Simulation summary

| formula | space group | system | functional | remark | result |
|---|---|---|---|---|---|
| hexagonal Ti3SiC2 | P63/mmc | In_Ti, the lowest of the inequivalent sites | r2SCAN meta-GGA | not checked against measurements | solution energy of In relative to bulk In and bulk Ti 4.46 eV |
| Y atom dissolved interstitially in amorphous Ni55W45 | - | relaxed from the largest voids, mean over sites | r2SCAN meta-GGA | not checked against measurements; a learned potential made the glass | heat of solution relative to bulk Y 0.80 eV |
| orthorhombic TiSi | Pnma | Pt_Ti, rich limits set by the pure elements or spontaneous vacancies, ignoring other compounds | r2SCAN meta-GGA | not checked against measurements | defect formation energy of dissolved Pt, Ti-rich chemical potentials, bulk Pt reference 2.00 eV; defect formation energy of dissolved Pt, Si-rich chemical potentials, bulk Pt reference 0.39 eV |
| hexagonal TaB2 | P6/mmm | Hf_Ta | RPBE on r²SCAN geometries | not checked against measurements | solution energy of Hf relative to bulk Hf and bulk Ta -1.09 eV |
| tetragonal Ti2N | P42/mnm | In_Ti, rich limits set by the pure elements or spontaneous vacancies, ignoring other compounds | PBEsol on r²SCAN geometries | not checked against measurements | defect formation energy of dissolved In, Ti-rich chemical potentials, bulk In reference 3.93 eV; defect formation energy of dissolved In, N-rich chemical potentials, bulk In reference 1.72 eV |
| VSi2 | P6222 | C trapped at a vacancy of Si, C next to 5 Si and 5 V, including the vacancy's formation, C taken from diamond, removed Si referred to the pure element | RPBE on rescaled r²SCAN geometries | not checked against measurements | dissolution energy neglecting zero-point vibrations 3.12 eV |
| Pt atom dissolved interstitially in amorphous Si3N4 | - | charge -1, Fermi level at mid-gap, mean over cells' lowest sites | r2SCAN meta-GGA | not checked against measurements; a learned potential made the glass; the guest binds to a flaw of the glass in some cells; charge or spin leaves the guest in some cells; the glass settled further in some cells | heat of solution relative to bulk Pt 1.93 eV; insertion energy relative to an isolated Pt atom -3.73 eV |
| tetragonal IrO2 | P42/mnm | Ca_Ir, rich limits set by the pure elements or spontaneous vacancies, ignoring other compounds | PBEsol on r²SCAN geometries | not checked against measurements | defect formation energy of dissolved Ca, Ir-rich chemical potentials, bulk Ca reference -3.35 eV; defect formation energy of dissolved Ca, O-rich chemical potentials, bulk Ca reference -6.01 eV |
| tetragonal Ti2CN | I41/amd | Ge_Ti, an ordered alloy | RPBE on r²SCAN geometries | not checked against measurements | solution energy of Ge relative to bulk Ge and bulk Ti 5.48 eV |
| amorphous phase of La2Si2O7 | - | one N2 molecule, at one cell's lowest site, centred 2.37 Å from the nearest atom of the undisturbed glass, closest contact N to O 2.40 Å | r²SCAN+rVV10 | not checked against measurements; a learned potential made the glass | incorporation energy relative to the isolated gas species (negative if bound) 0.50 eV; zero-point correction to the dissolution energy 0.07 eV |
| cubic TiC | Fm-3m | chlorine trapped by the titanium vacancy, Cl next to 5 Ti and 6 C, host C displaced off the lattice sites, including the vacancy's formation, Cl taken from Cl2 gas, removed Ti referred to the pure element | r2SCAN meta-GGA | not checked against measurements | dissolution energy neglecting zero-point vibrations 5.96 eV; ZPE-corrected solution energy 6.02 eV |
| RuAl | Pm-3m | In on Al's site | RPBE on r²SCAN geometries | not checked against measurements | solution energy of In relative to bulk In and bulk Al 2.12 eV |
| hexagonal NbN | P-6m2 | Re_i | RPBE on r²SCAN geometries | not checked against measurements | heat of solution of Re from bulk rhenium 11.68 eV |
| MoC | P-6m2 | Mg on Mo's site, rich limits set by the pure elements or spontaneous vacancies, ignoring other compounds | optB86b-vdW on r²SCAN geometries | not checked against measurements | defect formation energy of dissolved Mg, Mo-rich chemical potentials, bulk Mg reference 3.51 eV; defect formation energy of dissolved Mg, C-rich chemical potentials, bulk Mg reference 3.06 eV |
| cubic TaC | Fm-3m | I_i, most stable site, I takes a site of C and pushes that atom out, I next to 6 Ta and 12 C, host C displaced off the lattice sites, I taken from HI with release of H2 | r2SCAN meta-GGA | not checked against measurements; the small cell strains the interstitial, raising its energy | dissolution energy neglecting zero-point vibrations 14.30 eV; ZPE-corrected solution energy 14.33 eV |
| cubic ZrN | Fm-3m | B_i, most stable site, B takes a site of N and pushes that atom out, B next to 1 N, host N displaced off the lattice sites, B taken from B2H6 with release of H2 | r²SCAN+rVV10 on rescaled r²SCAN geometries | not checked against measurements | dissolution energy neglecting zero-point vibrations 3.62 eV; zero-point-corrected dissolution energy (zero-point term from r²SCAN) 3.31 eV |